DFT (r2SCAN) run on Cs1 Sn3 (space group P63/mmc) finished: V/N = 40.2 A^3/atom
r²SCAN+rVV10 run on Bi1 Br2 F6 Ta1 (space group C2) finished: interchain binding energy = 171 meV/Å